Computed values

## WZr3N6 (Cmc21, no. 36)
DFT-r2SCAN results
elastic constant C11: 384 GPa
elastic constant C12: 93.6 GPa
elastic constant C13: 105 GPa
elastic constant C22: 289 GPa
elastic constant C23: 107 GPa
elastic constant C33: 437 GPa

## CrMnP (P-62m)
DFT-r2SCAN results
remark: metallic, and in good metals electrons carry most of the heat
bulk-to-shear modulus ratio: 1.33
speed of sound (longitudinal): 5.31 km/s
transverse speed of sound: 3.25 km/s
mean sound velocity v_m: 3.59 km/s
characteristic Debye temperature Θ: 448 K
κ_L,min: 1.2 W m-1 K-1

## Ru5V4Ta (P4/mmm, no. 123)
DFT-r2SCAN results
reflectance at a wavelength of 450 nm: 64 %
reflectance at a wavelength of 550 nm: 60 %
reflectance at a wavelength of 633 nm: 60 %
reflectance at a wavelength of 650 nm: 61 %

## Ba2Pt6ZnB (R-3m)
DFT-r2SCAN results
interband contribution to ε_2 at 0.5 eV: 28
interband contribution to ε_2 at 0.75 eV: 20
interband contribution to ε_2 at 1 eV: 24
interband contribution to ε_2 at 1.25 eV: 27
interband contribution to ε_2 at 1.5 eV: 26
interband contribution to ε_2 at 2 eV: 19